At the AM05+U level, antiperovskite InNi<sub>3</sub>N shows a volume of 11 Å³ per atom.